DFT results

At the PET-MAD-S 1.6 (machine-learned potential) level, PdV2 in Fmmm (remark: doubtful: it relaxed to a cell whose proportions differ from the given one's by over 8%) shows a volume of 14 Å³/atom.
At the AM05 level, Pb2AlTaO6 in Fm-3m (remark: without LO-TO splitting) shows a highest optical phonon frequency at Γ of 833 cm^-1.
At the BEEF-vdW level, In6AuAg2Ni3 in R-3 shows a volume of 21 Å³/atom.
According to r2SCAN, Al4S2TeSe3 in P1 has a CBM effective mass of 0.39 m₀.
At the HSE06 level, AlInPAs in R3m (+3% biaxial (0001) strain at constant perpendicular cell length) shows a computed smallest direct gap of 1.605 eV.
At the r2SCAN level, Ti4PAsBi2 in P2/m shows a crystal density of 7.559 g/cm^3, an avg. NN distance rNN of 2.564 Å, a lattice parameter a of 6.498 Å, a b-axis lattice constant of 3.708 Å, a cell parameter along the c axis of 6.867 Å and a lattice angle β of the conventional cell of 108.3 °.
According to r2SCAN, Sn3GeO8 in P-4m2 (-2% (110) biaxial strain) has a volume of 13 Å³/atom.
According to r2SCAN, InIr2Sc in P4/mmm has a lattice parameter a of 4.336 Å, a cell parameter along the c axis of 3.511 Å, a crystal density of 13.69 g/cm^3 and an avg. NN distance rNN of 2.790 Å.
At the TM level, CuNi2Fe in P4/mmm (in the unit cell of FePd2Cu) shows a magnetization M of 1.0 μ_B/atom.
At the PBEsol level, FePdOTe in P4/nmm shows a softest optical mode frequency at q = 0 (negative if unstable) of 35.10 cm^-1.
At the PBEsol level, CaAgF4 in I4/mcm shows a compression modulus of 77 GPa.
According to r2SCAN, InFe2B2 in Cmmm has a density of electronic states g(E) within roughly 0.4 eV on either side of the Fermi level of 0.380 states/eV per atom and a maximum atom-resolved spin moment of 1.582 μB.